Computed values

- Cs₂PtC₂(112̄0)/NaF(100) heterojunction: r2SCAN+rVV10 with HSE06 band edges valence offset (film less substrate) 5.48 eV, conduction offset (film less substrate) -1.84 eV
- In₂Ge₂O₇(010)/CuGaS₂(101) heterojunction: r2SCAN+rVV10 with HSE06 band edges valence offset (film less substrate) -2.42 eV, conduction offset (film less substrate) -0.727 eV
- BiOCl(001)/Ge(110) heterojunction, coincidence cell 2: r2SCAN+rVV10 with HSE06 band edges valence offset (film less substrate) -3.44 eV, conduction offset (film less substrate) -0.749 eV
- LiCl(100)/orthorhombic SrZrO₃(101) heterojunction: r2SCAN+rVV10 with HSE06 band edges valence offset (film less substrate) -0.472 eV, conduction offset (film less substrate) 2.12 eV
- Ga₂Te₅(101)/Si(110) heterojunction, coincidence cell 2: r2SCAN+rVV10 with HSE06 band edges valence offset (film less substrate) -0.322 eV, conduction offset (film less substrate) 0.0571 eV
- PbZrO₃(100)/LiC(101) heterojunction: r2SCAN+rVV10 with HSE06 band edges valence offset (film less substrate) 1.51 eV, conduction offset (film less substrate) 0.396 eV
- Cmcm DyCl3(021) on Fd-3m Si(111), fit 2: r2SCAN+rVV10 with HSE06 band edges (remark: 4f levels left out) valence offset (film less substrate) -3.21 eV, conduction offset (film less substrate) 0.455 eV
- SmSF(001)/NaCl(100) heterojunction, coincidence cell 2: r2SCAN+rVV10 with HSE06 band edges (remark: 4f levels left out) valence offset (film less substrate) 1.20 eV, conduction offset (film less substrate) -3.45 eV
- SrN₂O₆(100)/GaP(100) heterojunction: r2SCAN+rVV10 with HSE06 band edges valence offset (film less substrate) -4.16 eV, conduction offset (film less substrate) -0.590 eV
- hexagonal MoTe₂(0001)/InSb(110) heterojunction, coincidence cell 3: r2SCAN+rVV10 with HSE06 band edges valence offset (film less substrate) -0.516 eV, conduction offset (film less substrate) 0.603 eV
- Ag₂O(100)/MgCO₃(101̄4) heterojunction: r2SCAN+rVV10 with HSE06 band edges valence offset (film less substrate) 2.54 eV, conduction offset (film less substrate) -3.58 eV
- t-HfO₂(001)/Ge(100) heterojunction: r2SCAN+rVV10 with HSE06 band edges valence offset (film less substrate) -4.65 eV, conduction offset (film less substrate) 0.982 eV [experimental value: the interface of Ge with HfO2: valence band offset = 3 eV (Ge's edge is the higher, MOCVD film, internal photoemission); the interface of HfO2 with Ge: conduction band offset = 2.2 eV (in size)]
- Ca₂Ge(011)/SrBi₂O₄(100) heterojunction: r2SCAN+rVV10 with HSE06 band edges valence offset (film less substrate) 3.43 eV, conduction offset (film less substrate) 0.586 eV
- Sr₄P₂O(001)/Si₂CN₄(100) heterojunction: r2SCAN+rVV10 with HSE06 band edges valence offset (film less substrate) 2.31 eV, conduction offset (film less substrate) -1.55 eV
- CdAs₂(100)/SnTe(111) heterojunction: r2SCAN+rVV10 with HSE06 band edges valence offset (film less substrate) -1.00 eV, conduction offset (film less substrate) -0.348 eV
- NaMgAs(001)/ZnGa₂O₄(100) heterojunction: r2SCAN+rVV10 with HSE06 band edges valence offset (film less substrate) 3.82 eV, conduction offset (film less substrate) 1.15 eV